First-principles data

crystal	system	method	remark	segregation energy from the film center, negative if favorable [eV per Sc]
free-standing (001) slab of polar orthorhombic (Pca21) Hf₀.₅Zr₀.₅O₂ with 6 cation layers	polar axis ∥ c, Hf–Zr alternating planes, 1×2 cell, 2(OH⁻ on +P face + H⁺ on −P face), 2 Sc on Hf and 1 V_O per 53 Å² cell, dopants at the −P surface, in its outermost cation layer	one-shot HSE06 on r2SCAN+rVV10 orbitals and geometries	the same calculation in r2SCAN+rVV10 missed its lab check; includes a rearrangement of a face with the dopants in the middle	-0.335
substrate-free HfO₂ film 6 cation layers thick, cut parallel to the (001) plane of the monoclinic P21/c crystal	2 Sc_Hf and 1 V_O in a bare 2×1 cell of 53 Å², dopants in the first subsurface cation layer	LDA on r2SCAN+rVV10 geometries	the same calculation in r2SCAN+rVV10 missed its lab check	-0.137